First-principles data

Crystal, Space group, Case, Method, Remark, Result
CaMnO3, R-3, at 300 K, r²SCAN+U, -, Λ_median of heat-carrying phonons 38 nm; median v_g (heat carriers) 4.1 km/s; median τ of heat-carrying phonons 9.5 ps
K2Ca(CO3)2, R-3m, electrons, r²SCAN+SOC, -, Seebeck coefficient S at T = 900 K and doping concentration 1e+18 cm⁻³ -654 uV/K; Seebeck coefficient S at T = 900 K and doping concentration 1e+19 cm⁻³ -456 uV/K; Seebeck coefficient S at T = 900 K and doping concentration 1e+20 cm⁻³ -268 uV/K; Seebeck coefficient S at T = 900 K and doping concentration 1e+21 cm⁻³ -123 uV/K
monoclinic Dy2W3O12, C2/c, at 600 K, r2SCAN, -, percentage ratio of third-order to harmonic forces under classical thermal sampling 19; Γ_4ph as a percentage of Γ_total for heat-carrying phonons 12; Wigner coherence term as a percentage of total κ_L 45
cubic Rb2TiF6, Fm-3m, holes, r²SCAN+SOC, "The holes are so heavy that they may hop rather than move in bands, which the calculation assumes", max. power factor/τ (T = 300 K) 14 ×10¹⁰ W/(m K² s); max. power factor/τ (T = 600 K) 11 ×10¹⁰ W/(m K² s); max. power factor/τ (T = 900 K) 9.2 ×10¹⁰ W/(m K² s)